1. NpRu2Ge2 (I4/mmm): r²SCAN enthalpy of formation -0.61 eV per atom
2. CuFeSe2 (Fmm2): r²SCAN magnetization M 0.00 μB/atom
3. Na5CuO2S (P4/mmm): HSE06 calculated energy band gap 3.13 eV
4. KY2FeO5 (Immm): r2SCAN+U atomic volume 13.6 Å^3/atom
5. K2CuNbSe4 (Fddd): an optimally tuned hybrid (PBE-based, with a spin-orbit correction) calculated band gap indirectness (E_dir − Eg) from the optimally tuned hybrid 0.19 eV
6. MoCl4 (C2/m): r2SCAN+rVV10 enthalpy of formation -1.16 eV per atom; vs observed: formation enthalpy = -1.045 eV/atom (monoclinic, 298 K)
7. Cs3RuO5 (Ibam): r²SCAN maximum local magnetic moment 0.93 μB, Js 0.06 T, E(lowest non-FM order) − E(FM) -7 meV per magnetic atom
8. Li2V2O5(SO4) (Cc): r2SCAN+U enthalpy of formation -2.15 eV per atom
9. Zr2Si (I4/mcm): the RPA on formation and cohesion (on PBEsol's orbitals) (remark: from hcp Zr) compound formation energy from RPA total energies -0.81 eV per atom; vs observed: formation enthalpy = -210 kJ/mol, or -0.724 eV/atom (298 K)
10. NaLaAs2 (P21/m): HSE06 density 5.28 g/cm3, signed distance to the hull of all other phases (positive above) 116 meV per atom
11. Heusler Ru2TaGa: r²SCAN ratio of the DOS at EF to the average DOS on the emptier side 0.060, average density of states on the emptier side 0.24 per eV per atom
12. LiScTe2 (P-3m1): diffusion Monte Carlo on cohesion (with LDA's fixed nodes) atomisation energy per atom calculated with diffusion QMC 3.91 eV per atom
13. Li2Ti2O5 (P2/m): r²SCAN density 3.58 g/cm3, signed distance to the hull of all other phases (positive above) 38 meV per atom, energy of cohesion 5.95 eV per atom; vs observed: Li2Ti2O5 (cubic): density = 3.5 g/cm³
14. Ba2SrWO6 (I4/m): HSE06 calculated energy band gap 4.40 eV
15. GdWB2 (Pnma): r²SCAN bulk modulus K 191 GPa
16. Na2W2O7 (disodium ditungstate) (Cm): r2SCAN+U magnetization M 0.00 μB/atom
17. KCaAs (P4/nmm): HSE06 atomic volume 33.6 Å^3/atom
18. Sc2MgAl (Fm-3m): r²SCAN enthalpy of formation -0.30 eV per atom
19. MgTa2S4 (C2/m): r²SCAN density 6.75 g/cm3, signed distance to the hull of all other phases (positive above) 70 meV per atom, energy of cohesion 5.52 eV per atom, DOS at EF 0.28 per eV per atom
20. Mn4WN5 (P6_3/mmc): r²SCAN magnetization M 0.00 μB/atom
21. CrICl2 (C2/m): r2SCAN+U density 3.69 g/cm3, signed distance to the hull of all other phases (positive above) 8 meV per atom
22. Pb3SnSb2Te4 (R-3m): r2SCAN+rVV10 density 7.61 g/cm3, signed distance to the hull of all other phases (positive above) 47 meV per atom, energy of cohesion 3.14 eV per atom
23. ScAuGe (P-6m2): r²SCAN bulk modulus K 112 GPa
24. Co2WCl7 (P2/c), element: W: PBEsol+U+V (U and V by linear response) largest atomic magnetic moment from PBEsol+U+V 2.69 μB